DFT results

With r2SCAN, we obtain for P-segregated Cu(001)/TiN(001) coincidence interface (one solute atom per 0.83 nm², matched at 13:9 surface cells, rotated by 33.7°, TiN strained by 1.5% and 1.5%) (remark: not checked against measurements; an idealized interface, with no sites tried inside the TiN) a ΔE<sub>seg</sub> (free surface) for a solute moving from a bulk Cu substitutional site onto the Cu fracture surface, negative if bound of -1.95 eV.